Relaxed structures from a DFT study of Fe on Ge's site in GeO2 (P42/mnm)

They can include metastable forms and reference structures, such as a clean host or a free molecule. Learned potentials proposed many of the starting structures, and made any amorphous part.

A periodic cell (FeGe47O96, charge +1, net moment 3 μB), relaxed in HSE06:
144
Lattice="0 8.8155 8.5845 8.8155 0 -8.5845 0 8.8155 -8.5845" pbc="T T T"
O 7.461 7.464 -14.307
Ge 6.615 6.608 -12.876
O 5.263 7.967 -12.876
O 7.959 9.672 -12.876
Ge 4.435 8.843 -11.452
Ge 8.788 13.196 -11.452
O 7.461 7.465 -11.445
O 5.763 10.171 -11.444
O 7.46 11.868 -11.444
O 7.96 5.26 -10.014
Ge 6.612 6.608 -10.015
O 5.246 7.954 -10.024
O 3.545 9.655 -10.024
O 7.96 9.671 -10.017
Ge 6.611 11.02 -10.007
O 5.262 12.369 -10.017
O 7.976 14.085 -10.024
O 7.466 3.059 -8.584
Ge 4.407 4.408 -8.577
O 5.759 5.758 -8.583
O 3.057 7.466 -8.583
O 7.464 7.466 -8.585
Ge 0 8.816 -8.577
Ge 4.407 8.815 -8.584
O 5.756 10.165 -8.584
O 7.466 11.874 -8.584
O 7.96 0.855 -7.151
Ge 6.611 2.204 -7.161
O 5.262 3.553 -7.151
O 3.553 5.262 -7.152
Ge 6.61 6.616 -7.152
O 0.853 7.962 -7.152
O 5.262 7.964 -7.153
O 3.556 9.671 -7.153
O 7.964 9.667 -7.158
Ge 2.207 11.019 -7.153
Ge 6.611 11.02 -7.152
O 5.258 12.373 -7.158
O 7.96 14.075 -7.153
Ge 6.612 15.424 -7.152
O 7.976 5.27 -7.144
Ge 2.203 6.612 -7.147
O 5.763 1.356 -5.724
O 3.056 3.054 -5.723
O 7.46 3.053 -5.724
Ge 4.407 4.408 -5.721
Ge 8.788 4.381 -5.716
O 1.349 5.758 -5.721
O 5.761 5.759 -5.723
O 3.057 7.466 -5.721
O 7.474 7.464 -5.72
Ge 0 8.816 -5.721
Ge 4.406 8.815 -5.722
O 1.351 10.17 -5.723
O 5.76 10.169 -5.719
O 3.056 11.883 -5.72
O 7.462 11.871 -5.719
Ge 4.407 13.223 -5.736
O 5.748 14.575 -5.72
O 3.558 0.856 -4.292
Ge 2.2 2.208 -4.292
Ge 6.611 2.204 -4.292
O 5.263 3.552 -4.292
O 3.555 5.26 -4.292
O 7.96 5.257 -4.292
Ge 2.203 6.612 -4.292
Ge 6.607 6.616 -4.292
O 0.852 7.964 -4.292
O 5.263 7.965 -4.292
O 7.982 9.649 -4.292
O 3.556 9.672 -4.292
Ge 2.207 11.016 -4.292
Ge 6.611 11.02 -4.292
O 0.849 12.368 -4.292
O 5.24 12.391 -4.292
O 3.527 14.104 -4.292
O 7.959 14.075 -4.292
O 3.056 3.054 -2.861
Ge 0.001 4.409 -2.861
Ge 4.407 4.408 -2.863
O 1.35 5.758 -2.862
O 5.761 5.759 -2.861
O 3.057 7.466 -2.862
O 7.474 7.464 -2.863
Ge 0 8.816 -2.863
Ge 4.406 8.815 -2.861
O 1.351 10.17 -2.861
O 5.76 10.169 -2.865
O 3.056 11.883 -2.863
O 7.462 11.871 -2.865
O 1.365 14.589 -2.895
O 5.748 14.575 -2.863
O 3.041 16.266 -2.895
Ge 4.407 13.223 -2.848
Ge 2.2 2.205 -1.431
O 0.851 3.553 -1.43
O 3.553 5.262 -1.432
Ge 2.203 6.612 -1.437
Ge 6.61 6.616 -1.431
O 0.853 7.962 -1.432
O 5.262 7.964 -1.43
O 3.556 9.671 -1.43
O 7.964 9.667 -1.426
Ge 2.207 11.019 -1.431
Ge 6.611 11.02 -1.431
O 0.861 12.385 -1.44
O 5.258 12.373 -1.426
O 3.546 14.085 -1.433
Ge 2.203 15.427 -1.414
O 0.861 16.77 -1.433
O 1.349 1.352 0.002
O 3.058 3.057 0
Ge 0 4.409 0.001
Ge 4.407 4.408 -0.007
O 1.35 5.758 0
O 5.759 5.758 0
O 3.057 7.466 0
O 7.464 7.466 0.002
Ge 0 8.816 -0.007
Ge 4.407 8.815 0.001
O 1.349 10.167 0
O 5.756 10.165 0.001
O 3.058 11.872 0.002
Ge 0 13.224 0
O 1.35 14.574 0.001
O 0.861 3.569 1.441
O 3.546 5.27 1.434
Ge 2.203 6.612 1.415
O 0.861 7.954 1.434
O 5.246 7.954 1.441
O 3.545 9.655 1.441
Ge 2.2 11.021 1.432
O 0.851 12.368 1.431
Ge -0.001 8.816 2.849
O 1.365 5.774 2.896
O 3.042 7.45 2.896
Ge 4.435 8.843 2.869
O 1.351 10.157 2.864
Ge 0.001 13.225 2.862
Fe 2.203 6.612 4.293
O 0.88 7.935 4.293
O 0.851 12.368 4.293
Ge -0.001 8.816 5.737
O 1.351 10.157 5.721

A periodic cell (FeGe47O96, net moment 2 μB), relaxed in HSE06:
144
Lattice="0 8.8155 8.5845 8.8155 0 -8.5845 0 8.8155 -8.5845" pbc="T T T"
O 7.464 7.464 -14.307
O 7.96 5.262 -12.876
Ge 6.609 6.613 -12.876
O 5.262 7.962 -12.876
O 7.962 9.669 -12.876
O 7.464 7.464 -11.445
Ge 4.401 8.809 -11.449
O 5.756 10.165 -11.446
O 7.466 11.875 -11.446
O 7.96 5.26 -10.016
Ge 6.61 6.612 -10.015
O 5.257 7.959 -10.016
O 3.55 9.665 -10.016
O 7.961 9.67 -10.016
Ge 6.611 11.02 -10.018
O 5.261 12.37 -10.016
O 7.966 14.081 -10.016
Ge 8.813 0.002 -8.582
O 7.465 3.058 -8.583
Ge 4.409 4.406 -8.582
O 5.759 5.757 -8.583
O 3.057 7.465 -8.584
O 7.463 7.466 -8.585
Ge 4.406 8.815 -8.584
Ge 8.813 8.818 -8.586
O 5.757 10.166 -8.585
O 7.465 11.873 -8.585
Ge 4.409 13.222 -8.586
O 7.961 0.854 -7.152
Ge 6.611 2.204 -7.15
O 5.261 3.554 -7.152
O 3.554 5.261 -7.153
O 7.966 5.265 -7.152
Ge 2.204 6.612 -7.155
Ge 6.612 6.612 -7.153
O 0.853 7.963 -7.153
O 5.262 7.964 -7.152
O 3.555 9.671 -7.152
O 7.961 9.669 -7.152
Ge 2.204 11.021 -7.153
Ge 6.611 11.02 -7.154
O 5.261 12.37 -7.152
O 7.96 14.076 -7.152
Ge 6.61 15.427 -7.153
O 5.756 1.35 -5.722
O 3.056 3.057 -5.723
O 7.466 3.059 -5.722
Ge 4.407 4.408 -5.722
O 1.35 5.759 -5.723
O 5.758 5.76 -5.723
O 3.057 7.465 -5.723
O 7.469 7.464 -5.721
Ge 0 8.816 -5.722
Ge 4.407 8.815 -5.722
O 1.351 10.167 -5.723
O 5.759 10.168 -5.719
O 3.055 11.878 -5.721
O 7.464 11.872 -5.719
Ge 4.399 13.231 -5.727
O 5.753 14.576 -5.721
O 3.554 0.855 -4.292
Ge 2.205 2.203 -4.292
Ge 6.611 2.204 -4.292
O 0.853 3.553 -4.292
O 5.26 3.555 -4.292
O 3.553 5.262 -4.292
O 7.961 5.262 -4.292
Ge 2.203 6.612 -4.292
Ge 6.613 6.611 -4.292
O 0.854 7.962 -4.292
O 5.262 7.962 -4.292
O 3.554 9.671 -4.292
O 7.976 9.655 -4.292
Ge 2.202 11.021 -4.292
Ge 6.611 11.02 -4.292
O 0.853 12.369 -4.292
O 5.246 12.385 -4.292
O 3.529 14.101 -4.292
O 3.056 3.057 -2.861
Ge 0 4.409 -2.861
Ge 4.407 4.408 -2.861
O 1.35 5.759 -2.861
O 5.758 5.76 -2.861
O 3.057 7.465 -2.861
O 7.469 7.464 -2.862
Ge 0 8.816 -2.861
Ge 4.407 8.815 -2.862
O 1.351 10.167 -2.861
O 5.759 10.167 -2.864
O 3.055 11.878 -2.862
O 7.464 11.872 -2.864
Ge 0.006 13.23 -2.865
Ge 4.399 13.231 -2.857
O 1.357 14.582 -2.865
O 5.753 14.576 -2.862
O 3.05 16.273 -2.865
Ge 2.203 2.203 -1.43
O 0.852 3.553 -1.431
O 3.554 5.261 -1.431
Ge 2.203 6.612 -1.429
Ge 6.612 6.612 -1.43
O 0.853 7.963 -1.431
O 5.262 7.963 -1.431
O 3.555 9.671 -1.431
O 7.961 9.669 -1.431
Ge 2.204 11.021 -1.43
Ge 6.611 11.02 -1.429
O 0.857 12.374 -1.431
O 5.261 12.37 -1.431
O 3.555 14.076 -1.426
Ge 2.203 15.428 -1.437
O 0.852 16.779 -1.426
O 1.349 1.352 0.001
O 3.058 3.056 0
Ge 0.001 4.409 0.001
O 1.35 5.759 0
O 5.759 5.757 -0.001
O 3.057 7.465 0
O 7.463 7.467 0.001
Ge 4.406 8.815 0.001
O 1.349 10.168 -0.001
O 5.757 10.166 0.002
O 3.058 11.872 0.002
Ge 0.001 13.225 0
O 1.35 14.574 0.001
O 0.857 3.559 1.432
O 3.555 5.261 1.427
Ge 2.203 6.612 1.437
O 0.852 7.963 1.427
O 5.257 7.959 1.432
O 3.55 9.665 1.432
Ge 2.203 11.019 1.431
O 0.852 12.369 1.432
Ge 0.006 4.415 2.866
O 1.358 5.766 2.866
O 3.049 7.458 2.866
Ge 0.007 8.808 2.858
Ge 4.401 8.809 2.866
O 1.352 10.162 2.863
Ge 0 13.224 2.863
Fe 2.204 6.612 4.293
O 0.877 7.938 4.293
Ge 0.007 8.808 5.728
O 1.352 10.162 5.722

A periodic cell (FeGe47O96, charge -1, net moment 5 μB), relaxed in HSE06:
144
Lattice="0 8.8155 8.5845 8.8155 0 -8.5845 0 8.8155 -8.5845" pbc="T T T"
O 7.455 7.456 -14.304
O 7.964 5.265 -12.878
Ge 6.612 6.613 -12.881
O 5.264 7.965 -12.878
O 7.961 9.67 -12.863
Ge 6.611 11.019 -12.873
Ge 8.81 4.409 -11.447
O 7.463 7.464 -11.443
Ge 4.408 8.811 -11.447
O 5.759 10.164 -11.444
O 7.466 11.872 -11.444
O 7.959 5.265 -10.013
Ge 6.61 6.611 -10.015
O 5.264 7.96 -10.013
O 3.564 9.67 -10.019
O 7.961 9.669 -10.012
Ge 6.609 11.022 -10.014
O 5.264 12.367 -10.021
O 7.961 14.066 -10.019
Fe 8.815 0.001 -8.584
O 7.466 3.055 -8.584
Ge 4.407 4.408 -8.584
Ge 8.81 4.401 -8.584
O 5.758 5.759 -8.584
O 3.054 7.467 -8.584
O 7.465 7.466 -8.584
Ge 4.4 8.811 -8.584
O 5.758 10.165 -8.584
O 7.466 11.872 -8.584
O 5.262 3.553 -7.154
O 3.552 5.263 -7.154
O 7.959 5.265 -7.155
Ge 6.61 6.611 -7.153
O 5.264 7.96 -7.155
O 7.961 9.669 -7.156
Ge 2.211 11.028 -7.16
Ge 6.609 11.022 -7.154
Ge 6.603 15.419 -7.16
O 7.933 0.882 -7.071
Ge 6.626 2.189 -7.142
Ge 2.188 6.627 -7.142
O 0.881 7.934 -7.071
O 3.564 9.67 -7.149
O 5.264 12.367 -7.147
O 7.961 14.066 -7.149
O 5.733 1.367 -5.708
O 3.056 3.057 -5.72
O 7.449 3.083 -5.708
Ge 4.407 4.408 -5.725
Ge 8.81 4.409 -5.721
O 1.366 5.734 -5.708
O 5.758 5.759 -5.72
O 3.082 7.45 -5.708
O 7.463 7.464 -5.725
Ge -0.001 8.816 -5.724
Ge 4.408 8.811 -5.721
O 1.359 10.175 -5.719
O 5.759 10.164 -5.725
O 3.061 11.877 -5.724
O 7.466 11.872 -5.725
Ge 4.407 13.224 -5.722
O 5.754 14.57 -5.724
Ge 2.202 2.203 -4.287
O 5.259 3.556 -4.289
O 3.555 5.26 -4.289
O 7.964 5.265 -4.29
Ge 2.203 6.612 -4.289
Ge 6.612 6.613 -4.287
O 0.853 7.962 -4.279
O 5.264 7.965 -4.29
O 3.55 9.667 -4.294
O 7.961 9.67 -4.305
Ge 2.202 11.018 -4.296
Ge 6.611 11.019 -4.295
O 0.85 12.366 -4.294
O 5.259 12.372 -4.295
O 3.555 14.076 -4.295
O 3.06 3.061 -2.86
Ge 4.407 4.408 -2.862
O 1.348 5.76 -2.859
O 5.754 5.755 -2.86
O 3.056 7.467 -2.859
O 7.455 7.456 -2.864
Ge -0.001 8.816 -2.859
Ge 4.406 8.82 -2.862
O 1.351 10.167 -2.859
O 5.733 10.182 -2.876
O 3.056 11.872 -2.864
O 7.449 11.898 -2.876
Ge 0.004 13.223 -2.862
Ge 4.407 13.224 -2.859
O 1.366 14.549 -2.876
O 5.758 14.575 -2.864
O 3.082 16.265 -2.876
O 7.933 9.698 -1.512
O 0.881 16.75 -1.512
Ge 2.211 2.212 -1.424
O 0.853 3.565 -1.435
O 3.551 5.265 -1.437
Ge 2.206 6.61 -1.429
Ge 6.603 6.604 -1.424
O 0.853 7.962 -1.428
O 5.25 7.962 -1.435
O 3.55 9.672 -1.429
Ge 2.204 11.02 -1.431
Ge 6.626 11.004 -1.442
O 0.855 12.367 -1.429
O 5.262 12.369 -1.43
O 3.552 14.079 -1.43
Ge 2.188 15.443 -1.442
O 1.403 1.404 0
O 3.085 3.086 0
Ge 4.407 4.408 0
O 5.729 5.73 0
O 1.348 5.759 0
O 7.412 7.412 0
O 3.056 7.467 0
Ge -0.001 8.816 0
Ge 4.414 8.82 0
O 1.349 10.166 0
O 5.76 10.164 0
O 3.056 11.872 0
Ge 0.004 13.231 0
O 1.348 14.577 0
O 0.853 3.565 1.436
O 3.551 5.265 1.437
Ge 2.206 6.61 1.43
O 0.853 7.962 1.429
O 5.25 7.962 1.436
O 3.55 9.672 1.43
Ge 2.204 11.02 1.432
O 0.855 12.367 1.43
O 1.348 5.76 2.86
O 3.056 7.467 2.86
Ge -0.001 8.816 2.86
Ge 4.406 8.82 2.863
O 1.351 10.167 2.86
Ge 0.004 13.223 2.863
Ge 2.203 6.612 4.289
O 0.853 7.962 4.279
O 3.55 9.667 4.294
O 0.85 12.366 4.294
Ge -0.001 8.816 5.724
O 1.359 10.175 5.72

A periodic cell (FeGe47O96, charge +1, net moment 3 μB), relaxed in DD-r2SCAN (24.9% exact exchange):
144
Lattice="0 8.7384 8.5328 8.7384 0 -8.5328 0 8.7384 -8.5328" pbc="T T T"
O 7.398 7.402 -14.22
Ge 6.557 6.551 -12.798
O 5.217 7.893 -12.798
O 7.887 9.59 -12.798
O 7.398 7.402 -11.376
Ge 4.394 8.764 -11.382
O 5.709 10.079 -11.375
O 7.397 11.767 -11.375
Ge 8.712 13.082 -11.382
O 7.887 5.216 -9.954
Ge 6.554 6.551 -9.954
O 5.203 7.882 -9.963
O 3.512 9.574 -9.963
O 7.888 9.589 -9.957
O 5.218 12.258 -9.957
O 7.903 13.964 -9.963
Ge 6.553 10.923 -9.947
O 7.403 3.035 -8.531
Ge 4.368 4.37 -8.524
O 5.705 5.705 -8.53
O 3.033 7.403 -8.53
O 7.401 7.403 -8.533
Ge 0 8.738 -8.524
Ge 4.368 8.739 -8.531
O 5.703 10.074 -8.532
O 7.403 11.773 -8.533
O 7.888 0.85 -7.107
Ge 6.553 2.185 -7.117
O 5.218 3.52 -7.107
O 3.519 5.219 -7.107
O 7.903 5.226 -7.101
Ge 2.184 6.554 -7.102
Ge 6.552 6.557 -7.109
O 0.848 7.89 -7.107
O 5.219 7.892 -7.109
O 3.522 9.589 -7.109
O 7.891 9.586 -7.115
Ge 2.187 10.923 -7.109
Ge 6.553 10.923 -7.109
O 5.216 12.261 -7.115
O 7.887 13.954 -7.109
Ge 6.554 15.289 -7.109
O 5.709 1.341 -5.689
O 3.032 3.03 -5.688
O 7.397 3.029 -5.689
Ge 8.712 4.344 -5.681
Ge 4.368 4.37 -5.685
O 1.335 5.705 -5.686
O 5.709 5.706 -5.688
O 3.033 7.403 -5.686
O 7.411 7.402 -5.685
Ge -0.001 8.739 -5.686
Ge 4.368 8.738 -5.687
Ge 8.736 8.741 -5.703
O 1.336 10.079 -5.688
O 5.707 10.077 -5.684
O 3.032 11.782 -5.685
O 7.399 11.769 -5.684
Ge 4.371 13.106 -5.703
O 5.695 14.445 -5.685
O 3.523 0.849 -4.265
Ge 2.18 2.188 -4.265
Ge 6.553 2.185 -4.265
O 5.219 3.518 -4.265
O 3.521 5.217 -4.265
O 7.889 5.215 -4.265
Ge 2.184 6.554 -4.265
Ge 6.55 6.558 -4.265
O 0.847 7.891 -4.265
O 5.22 7.893 -4.265
O 3.522 9.59 -4.265
O 7.909 9.568 -4.265
Ge 2.187 10.92 -4.265
Ge 6.553 10.923 -4.265
O 0.845 12.259 -4.265
O 5.197 12.279 -4.265
O 3.494 13.982 -4.265
O 7.886 13.954 -4.265
O 1.349 14.457 -2.87
O 3.019 16.128 -2.869
O 3.032 3.03 -2.843
Ge 0 4.37 -2.844
Ge 4.368 4.37 -2.845
O 1.335 5.705 -2.845
O 5.709 5.706 -2.843
O 3.033 7.403 -2.845
O 7.411 7.402 -2.845
Ge -0.001 8.739 -2.845
Ge 4.368 8.738 -2.844
Ge 8.736 8.741 -2.828
O 1.336 10.079 -2.843
O 5.707 10.077 -2.847
O 3.032 11.782 -2.845
O 7.399 11.769 -2.847
Ge 4.371 13.106 -2.828
O 5.695 14.445 -2.845
Ge 2.181 2.186 -1.422
O 0.846 3.519 -1.421
O 3.519 5.219 -1.423
Ge 2.184 6.554 -1.429
Ge 6.552 6.557 -1.422
O 0.848 7.89 -1.423
O 5.219 7.892 -1.421
O 3.522 9.589 -1.421
O 7.891 9.586 -1.415
Ge 2.187 10.923 -1.422
Ge 6.553 10.923 -1.422
O 0.856 12.273 -1.43
O 5.216 12.261 -1.415
O 3.513 13.964 -1.422
Ge 2.184 15.293 -1.402
O 0.855 16.622 -1.422
O 1.335 1.337 0.002
O 3.033 3.033 0
Ge -0.001 4.37 0.001
Ge 4.368 4.37 -0.007
O 1.335 5.705 -0.001
O 5.705 5.705 0
O 3.033 7.403 -0.001
O 7.401 7.403 0.002
Ge 0 8.739 -0.007
Ge 4.368 8.739 0.001
O 1.335 10.076 0
O 5.703 10.073 0.002
O 3.033 11.771 0.002
Ge -0.001 13.108 0.001
O 1.335 14.443 0.003
O 0.856 3.535 1.432
O 3.513 5.225 1.424
Ge 2.184 6.554 1.404
O 0.855 7.883 1.424
O 5.203 7.882 1.432
O 3.512 9.573 1.432
Ge 2.181 10.924 1.424
O 0.846 12.257 1.423
O 1.336 10.065 2.847
Ge 0 13.109 2.846
O 1.349 5.719 2.872
O 3.019 7.39 2.872
Ge 4.394 8.764 2.851
Fe 2.184 6.554 4.267
O 0.873 7.865 4.267
O 0.845 12.256 4.267
O 1.336 10.065 5.687

A periodic cell (FeGe47O96, net moment 2 μB), relaxed in DD-r2SCAN (24.9% exact exchange):
144
Lattice="0 8.7384 8.5328 8.7384 0 -8.5328 0 8.7384 -8.5328" pbc="T T T"
O 7.401 7.402 -14.221
O 7.888 5.218 -12.799
Ge 6.552 6.555 -12.799
O 5.218 7.89 -12.799
O 7.89 9.587 -12.799
O 7.401 7.402 -11.376
Ge 4.363 8.733 -11.38
O 5.704 10.073 -11.377
O 7.403 11.773 -11.377
O 7.888 5.217 -9.955
Ge 6.552 6.554 -9.954
O 5.214 7.887 -9.955
O 3.517 9.584 -9.955
O 7.889 9.588 -9.956
Ge 6.553 10.923 -9.957
O 5.218 12.259 -9.956
O 7.893 13.959 -9.955
Ge 8.736 0.002 -8.53
O 7.402 3.034 -8.531
Ge 4.37 4.368 -8.53
O 5.706 5.704 -8.531
O 3.033 7.402 -8.532
O 7.401 7.403 -8.533
Ge 4.368 8.738 -8.532
Ge 8.736 8.74 -8.534
O 5.705 10.074 -8.533
O 7.402 11.772 -8.533
O 7.889 0.849 -7.109
Ge 6.553 2.185 -7.108
O 5.218 3.52 -7.109
O 3.521 5.218 -7.109
O 7.893 5.221 -7.109
Ge 2.184 6.554 -7.111
Ge 6.555 6.554 -7.11
O 0.848 7.89 -7.109
O 5.219 7.891 -7.109
O 3.521 9.589 -7.109
O 7.889 9.587 -7.109
Ge 2.184 10.924 -7.11
Ge 6.553 10.923 -7.111
O 5.218 12.259 -7.109
O 7.888 13.955 -7.109
Ge 6.552 15.292 -7.11
O 5.704 1.335 -5.688
O 3.032 3.033 -5.688
O 7.403 3.035 -5.688
Ge 4.369 4.37 -5.688
O 1.336 5.705 -5.688
O 5.706 5.706 -5.688
O 3.033 7.403 -5.688
O 7.406 7.401 -5.687
Ge 0 8.738 -5.688
Ge 4.368 8.738 -5.687
O 1.337 10.075 -5.688
O 5.706 10.076 -5.685
O 3.031 11.776 -5.687
O 7.401 11.771 -5.685
Ge 4.362 13.115 -5.693
O 5.701 14.445 -5.687
O 3.52 0.849 -4.266
Ge 2.185 2.183 -4.266
Ge 6.553 2.185 -4.266
O 0.848 3.519 -4.266
O 5.217 3.521 -4.266
O 3.52 5.218 -4.266
O 7.889 5.218 -4.266
Ge 2.184 6.554 -4.266
Ge 6.555 6.553 -4.266
O 0.849 7.89 -4.266
O 5.219 7.89 -4.266
O 3.52 9.589 -4.266
O 7.903 9.574 -4.266
Ge 2.183 10.925 -4.266
Ge 6.553 10.923 -4.266
O 0.848 12.259 -4.266
O 5.204 12.272 -4.266
O 3.498 13.979 -4.266
O 3.032 3.033 -2.844
Ge 0 4.37 -2.844
Ge 4.369 4.37 -2.844
O 1.336 5.705 -2.844
O 5.706 5.706 -2.844
O 3.033 7.403 -2.844
O 7.406 7.401 -2.845
Ge 0 8.738 -2.844
Ge 4.368 8.738 -2.844
O 1.337 10.075 -2.844
O 5.706 10.076 -2.847
O 3.031 11.776 -2.845
O 7.401 11.771 -2.847
Ge 0.005 13.113 -2.847
Ge 4.362 13.115 -2.839
O 1.341 14.45 -2.844
O 5.701 14.445 -2.845
O 3.027 16.135 -2.844
Ge 2.184 2.184 -1.422
O 0.847 3.519 -1.422
O 3.521 5.218 -1.422
Ge 2.184 6.554 -1.42
Ge 6.555 6.554 -1.422
O 0.848 7.89 -1.422
O 5.219 7.891 -1.422
O 3.521 9.589 -1.422
O 7.889 9.588 -1.422
Ge 2.184 10.924 -1.422
Ge 6.553 10.923 -1.421
O 0.851 12.262 -1.422
O 5.218 12.259 -1.422
O 3.521 13.955 -1.418
Ge 2.184 15.292 -1.427
O 0.847 16.629 -1.418
O 1.335 1.337 0.002
O 3.034 3.032 0
Ge 0.001 4.37 0.001
Ge 4.37 4.368 -0.001
O 1.336 5.706 0
O 5.706 5.704 0
O 3.033 7.402 0
O 7.401 7.403 0.002
Ge 4.368 8.738 0.001
O 1.335 10.076 0
O 5.705 10.074 0.001
O 3.034 11.77 0.002
Ge 0.001 13.109 0
O 1.336 14.444 0.001
O 0.851 3.524 1.423
O 3.521 5.217 1.419
Ge 2.184 6.554 1.428
O 0.847 7.891 1.419
O 5.214 7.887 1.423
O 3.517 9.584 1.423
Ge 2.184 10.922 1.423
O 0.847 12.257 1.424
Ge 0.005 4.375 2.848
O 1.342 5.711 2.845
O 3.027 7.397 2.845
Ge 0.006 8.732 2.84
Ge 4.363 8.733 2.848
O 1.337 10.07 2.846
Ge 0 13.108 2.845
Fe 2.184 6.554 4.267
O 0.871 7.868 4.267
Ge 0.006 8.732 5.694
O 1.337 10.07 5.688

A periodic cell (FeGe47O96, charge -1, net moment 5 μB), relaxed in DD-r2SCAN (24.9% exact exchange):
144
Lattice="0 8.7384 8.5328 8.7384 0 -8.5328 0 8.7384 -8.5328" pbc="T T T"
O 7.393 7.394 -14.217
O 7.892 5.222 -12.8
Ge 6.555 6.555 -12.803
O 5.221 7.893 -12.8
O 7.889 9.588 -12.785
Ge 6.554 10.923 -12.796
Ge 8.734 4.37 -11.378
O 7.401 7.402 -11.374
Ge 4.37 8.734 -11.378
O 5.706 10.073 -11.375
O 7.404 11.771 -11.375
O 7.887 5.221 -9.953
Ge 6.553 6.553 -9.955
O 5.221 7.888 -9.953
O 3.531 9.588 -9.959
O 7.889 9.587 -9.952
Ge 6.551 10.925 -9.954
O 5.22 12.256 -9.96
O 7.889 13.946 -9.959
O 7.403 3.031 -8.532
Ge 4.369 4.369 -8.532
Ge 8.734 4.362 -8.532
O 5.705 5.706 -8.532
O 3.031 7.404 -8.532
O 7.402 7.403 -8.532
Ge 4.362 8.735 -8.532
O 5.706 10.073 -8.532
O 7.404 11.771 -8.532
Ge 6.566 2.172 -7.099
O 5.219 3.52 -7.11
O 3.519 5.219 -7.11
O 7.887 5.221 -7.112
Ge 2.171 6.567 -7.099
Ge 6.553 6.553 -7.109
O 5.221 7.888 -7.112
O 3.531 9.588 -7.105
O 7.889 9.587 -7.113
Ge 2.192 10.931 -7.116
Ge 6.551 10.925 -7.111
O 5.22 12.256 -7.104
O 7.889 13.946 -7.105
Ge 6.546 15.285 -7.116
O 7.86 0.878 -7.025
O 0.877 7.861 -7.025
O 5.679 1.352 -5.673
O 3.032 3.033 -5.685
O 7.386 3.059 -5.673
Ge 4.369 4.369 -5.689
Ge 8.734 4.37 -5.687
O 1.352 5.68 -5.673
O 5.705 5.706 -5.685
O 3.058 7.386 -5.673
O 7.401 7.402 -5.69
Ge 0 8.739 -5.689
Ge 4.37 8.734 -5.687
O 1.344 10.083 -5.684
O 5.706 10.073 -5.69
O 3.037 11.775 -5.689
O 7.404 11.771 -5.69
Ge 4.369 13.108 -5.688
O 5.701 14.44 -5.689
Ge 2.183 2.183 -4.262
O 5.216 3.522 -4.262
O 3.522 5.216 -4.262
O 7.892 5.222 -4.264
Ge 2.184 6.554 -4.263
Ge 6.555 6.555 -4.262
O 0.849 7.89 -4.253
O 5.221 7.893 -4.264
O 3.516 9.585 -4.268
O 7.889 9.588 -4.279
Ge 2.183 10.922 -4.27
Ge 6.554 10.923 -4.269
O 0.846 12.255 -4.268
O 5.216 12.261 -4.269
O 3.522 13.955 -4.269
O 5.679 10.091 -2.858
O 7.386 11.797 -2.858
O 1.352 14.418 -2.858
O 3.058 16.125 -2.858
O 3.037 3.037 -2.843
Ge 4.369 4.369 -2.844
O 1.334 5.706 -2.842
O 5.701 5.702 -2.843
O 3.032 7.405 -2.842
O 7.393 7.394 -2.848
Ge 0 8.739 -2.842
Ge 4.368 8.743 -2.845
O 1.337 10.076 -2.841
O 3.032 11.771 -2.846
Ge 0.004 13.107 -2.845
Ge 4.369 13.108 -2.842
O 5.705 14.444 -2.846
O 7.86 9.616 -1.507
O 0.878 16.599 -1.507
Ge 2.192 2.192 -1.416
O 0.849 3.531 -1.426
O 3.517 5.221 -1.428
Ge 6.546 6.546 -1.416
Ge 2.186 6.552 -1.421
O 0.848 7.89 -1.419
O 5.207 7.889 -1.426
O 3.517 9.589 -1.42
Ge 2.185 10.924 -1.422
Ge 6.566 10.91 -1.433
O 0.851 12.256 -1.42
O 5.219 12.258 -1.421
O 3.519 13.957 -1.421
Ge 2.171 15.305 -1.433
Fe 0 0 0.001
O 1.389 1.39 0.001
O 3.061 3.061 0.001
Ge 4.369 4.369 0.001
O 1.334 5.706 0.001
O 5.677 5.678 0.001
O 7.348 7.349 0.001
O 3.032 7.404 0.001
Ge 0 8.739 0.001
Ge 4.376 8.742 0.001
O 1.335 10.074 0.001
O 5.707 10.073 0.001
O 3.032 11.771 0.001
Ge 0.003 13.115 0.001
O 1.334 14.446 0.001
O 0.849 3.531 1.428
O 3.517 5.221 1.429
Ge 2.186 6.552 1.422
O 0.848 7.89 1.42
O 5.207 7.889 1.428
O 3.517 9.589 1.421
Ge 2.185 10.924 1.423
O 0.851 12.256 1.421
O 1.334 5.706 2.843
O 3.032 7.405 2.843
Ge 0 8.739 2.843
Ge 4.368 8.743 2.846
O 1.337 10.076 2.842
Ge 0.004 13.107 2.846
Ge 2.184 6.554 4.264
O 0.849 7.89 4.254
O 3.516 9.585 4.269
O 0.846 12.255 4.269
Ge 0 8.739 5.69
O 1.344 10.083 5.685
